Computed values

| compound | space group | system | experiment | functional | result |
|---|---|---|---|---|---|
| ZnS | P6_3mc, no. 186 | - | ZnS (phase not stated): electronic permittivity = 5.13 (single crystal, square of refractive index extrapolated to long wavelength, prism refraction); ZnS (wurtzite, P63mc): size of the birefringence = 0.004 (single crystal, at 1400 nm); ZnS (β, F-43m): refractive index = 2.4 | DFT (r2SCAN) | lowest Γ-point phonon frequency excluding acoustic modes (imaginary reported as negative) 17.91 cm⁻¹; relative permittivity ε_r (electronic contribution, averaged over directions) 5.427; long-wavelength index of refraction (isotropic average) 2.330; optical birefringence (extraordinary minus ordinary) 0.002 |
| Ba4PtP | P2/m | -1% biaxial strain in the (010) plane | - | MACE-MPA-0 (machine-learned potential) | lowest Γ-point phonon frequency excluding acoustic modes (imaginary reported as negative) 44.49 cm⁻¹ |
| MgScCu2 | Fm-3m, no. 225 | +1% (111) biaxial strain | - | DFT (r2SCAN) | lowest Γ-point phonon frequency excluding acoustic modes (imaginary reported as negative) 90.61 cm⁻¹ |
| B2NP | R3m, no. 160 | +1.5% (0001) biaxial strain | - | DFT (PBEsol) | lowest Γ-point phonon frequency excluding acoustic modes (imaginary reported as negative) 189.7 cm⁻¹ |
| ZnRh2In | Fm-3m, no. 225 | - | - | MACE-MPA-0 (machine-learned potential) | lowest Γ-point phonon frequency excluding acoustic modes (imaginary reported as negative) 148.2 cm⁻¹ |
| YPt2Al3 | P6/mmm | - | - | MACE-MPA-0 (machine-learned potential) | lowest Γ-point phonon frequency excluding acoustic modes (imaginary reported as negative) 86.41 cm⁻¹ |
| Sr2Ag2PAs | P-6m2, no. 187 | under an applied pressure of 3 GPa | - | hybrid DFT (HSE06) | lowest Γ-point phonon frequency excluding acoustic modes (imaginary reported as negative) 63.71 cm⁻¹ |
| CeCoGe3 | I4mm | +1% uniaxial strain along [100] | - | PET-OMat-S (machine-learned potential) | lowest Γ-point phonon frequency excluding acoustic modes (imaginary reported as negative) 93.80 cm⁻¹ |